compound, symmetry, case, theory, result
Ba3Ni2O6, I4/mmm, "platinum-for-nickel substitution, site fraction 1/8", WC, electronic DOS in a window of about ±0.4 eV centered on the Fermi energy 0.710 states/eV per atom; electron spin polarization in an energy window around E_F -10.56 %; net magnetic moment of the simulation cell (spin only) 9.531 Bohr magnetons; largest atomic spin magnetic moment 1.141 Bohr magnetons
Ce5Si3, I4/mcm, "neutral silicon vacancy (9-fold site), 32-atom supercell", DFT-PBEsol, electronic DOS in a window of about ±0.4 eV centered on the Fermi energy 3.532 states/eV per atom; electron spin polarization in an energy window around E_F 33.15 %; net magnetic moment of the simulation cell (spin only) 13.44 Bohr magnetons; largest atomic spin magnetic moment 0.598 Bohr magnetons
Ag3AsSe4, P-43m, -, AM05, electronic DOS in a window of about ±0.4 eV centered on the Fermi energy 0.431 states/eV per atom
Ba3ScIr2O9, P-3m1, "K substituting for Ba (site 1 of 2), 1 in 6", DFT-PBEsol, electronic DOS in a window of about ±0.4 eV centered on the Fermi energy 0.596 states/eV per atom; net magnetic moment of the simulation cell (spin only) 0.003 Bohr magnetons; largest atomic spin magnetic moment 0.001 Bohr magnetons